DFT results

* ZrO2(001) (monoclinic, clean surface), ordered monolayer of the alcohol C12H26O (R-OH → RO* + H*, R = dodecyl, H* on a surface anion), areal density 2.48 nm⁻², 2-molecule supercell: rev-vdW-DF2 (remark: this kind of calculation missed its lab check; such tilts were far too large; includes a rearrangement of the surface) average chain tilt angle with respect to the surface normal 64.5 deg
* bare WC(0001), ending in W, ordered monolayer of the thiol C6H6S (R-SH → RS* + ½ H2, R = phenyl), areal density 3.9 nm⁻², 2-molecule supercell: rev-vdW-DF2 (remark: this kind of calculation missed its lab check; such tilts were far too large; a ring has leant over, and binds through its carbons) average chain tilt angle with respect to the surface normal 39.5 deg
* Au(111) (clean surface), ordered monolayer of the carboxylic acid C12H22O2 (R-COOH → RCOO* + ½ H2, R = undec-10-enyl), areal density 3.92 nm⁻², 2-molecule supercell: rev-vdW-DF2 (remark: this kind of calculation missed its lab check; such tilts were far too large; without the herringbone reconstruction) average chain tilt angle with respect to the surface normal 45.5 deg
* Nb(110) (clean surface), ordered monolayer of the phosphonic acid C4H11O3P (R-PO(OH)2 → RPO3H* + ½ H2, R = butyl), areal density 3.72 nm⁻², 2-molecule supercell: rev-vdW-DF2 (remark: this kind of calculation missed its lab check; such tilts were far too large) average chain tilt angle with respect to the surface normal 46 deg
* Pt(111) (clean surface), ordered monolayer of the thiol C11H24OS (R-SH → RS* + ½ H2, R = 11-hydroxyundecyl), areal density 4.28 nm⁻², 2-molecule supercell: rev-vdW-DF2 (remark: this kind of calculation missed its lab check; such tilts were far too large) average chain tilt angle with respect to the surface normal 40.5 deg
* bare anatase TiO2(101), ordered monolayer of the carboxylic acid C12H25NO2 (R-COOH → RCOO* + H*, R = 11-aminoundecyl, H* on a surface anion), 5.17 molecules per nm², 2 per cell: rev-vdW-DF2 (remark: this kind of calculation missed its lab check; such tilts were far too large) average chain tilt angle with respect to the surface normal 30.5 deg
* bare hexagonal La2O3(0001), ordered monolayer of the phosphonic acid C12H27O3P (R-PO(OH)2 → RPO3H* + H*, R = dodecyl, H* on a surface anion), 2.99 molecules per nm², 2 per cell: rev-vdW-DF2 (remark: this kind of calculation missed its lab check; such tilts were far too large; protons moved, so the layer isn't quite the equation's product; includes a rearrangement of the surface) average chain tilt angle with respect to the surface normal 58.5 deg
* Pd(111) (clean surface), ordered monolayer of the phosphonic acid C12H27O3P (R-PO(OH)2 → RPO3H* + ½ H2, R = dodecyl), areal density 4.36 nm⁻², 2-molecule supercell: rev-vdW-DF2 (remark: this kind of calculation missed its lab check; r2SCAN+rVV10's magnetism here may be an artefact; such tilts were far too large; without spin, though the layer may be magnetic) average chain tilt angle with respect to the surface normal 42 deg
* pristine (10-10) surface of wurtzite ZnO, ordered monolayer of the alcohol C18H38O (R-OH → RO* + H*, R = octadecyl, H* on a surface anion), areal density 4.47 nm⁻², 3-molecule supercell: rev-vdW-DF2 (remark: this kind of calculation missed its lab check; such tilts were far too large; protons moved, so the layer isn't quite the equation's product) average chain tilt angle with respect to the surface normal 40.7 deg
* Ta(110) (clean surface), ordered monolayer of the amine C4H11N (R-NH2 → RNH2*, R = butyl), areal density 3.72 nm⁻², 2-molecule supercell: rev-vdW-DF2 (remark: this kind of calculation missed its lab check; such tilts were far too large) average chain tilt angle with respect to the surface normal 56.5 deg
* clean GaN(10-10), ordered monolayer of the carboxylic acid C12H25NO2 (R-COOH → RCOO* + H*, R = 11-aminoundecyl, H* on a surface anion), areal density 2.43 nm⁻², 2-molecule supercell: rev-vdW-DF2 (remark: this kind of calculation missed its lab check; such tilts were far too large) average chain tilt angle with respect to the surface normal 65.5 deg
* bare Al(111), ordered monolayer of the alcohol C18H38O (R-OH → RO* + ½ H2, R = octadecyl), 4.15 molecules per nm², 2 per cell: rev-vdW-DF2 (remark: this kind of calculation missed its lab check; such tilts were far too large) average chain tilt angle with respect to the surface normal 42.5 deg
* hydroxylated monoclinic HfO2(001), with 7.6 bridging OH per nm², ordered monolayer of the aminosilane C14H16F17NSi (O-H* + R-SiMe2(NMe2) → O-SiMe2R* + HNMe2, R = 1H,1H,2H,2H-perfluorodecyl), 2.53 molecules per nm², 2 per cell: rev-vdW-DF2 (remark: this kind of calculation missed its lab check; such tilts were far too large) average chain tilt angle with respect to the surface normal 41.5 deg
* clean RuO2(110), ordered monolayer of the sulfonic acid C8H18O3S (R-SO3H → RSO3* + H*, R = octyl, H* on a surface anion), areal density 5.1 nm⁻², 2-molecule supercell: rev-vdW-DF2 (remark: this kind of calculation missed its lab check; r2SCAN+rVV10's magnetism here may be an artefact; such tilts were far too large; not every molecule is bonded to the surface; protons moved, so the layer isn't quite the equation's product; without spin, though the layer may be magnetic) average chain tilt angle with respect to the surface normal 25.5 deg
* bare rutile GeO2(110), ordered monolayer of the amine C12H27N (R-NH2 → RNH2*, R = dodecyl), 4.2 molecules per nm², 3 per cell: rev-vdW-DF2 (remark: this kind of calculation missed its lab check; sensitive to the slab's thickness; such tilts were far too large; not every molecule is bonded to the surface) average chain tilt angle with respect to the surface normal 42 deg
* clean ZrN(100), ordered monolayer of the carboxylic acid C7H6O2 (R-COOH → RCOO* + ½ H2, R = phenyl), areal density 4.77 nm⁻², 2-molecule supercell: rev-vdW-DF2 (remark: this kind of calculation missed its lab check; such tilts were far too large) average chain tilt angle with respect to the surface normal 0.0 deg
* clean AlN(10-10), ordered monolayer of the carboxylic acid C9H18O2 (R-COOH → RCOO* + H*, R = octyl, H* on a surface anion), areal density 2.59 nm⁻², 2-molecule supercell: rev-vdW-DF2 (remark: this kind of calculation missed its lab check; such tilts were far too large) average chain tilt angle with respect to the surface normal 64 deg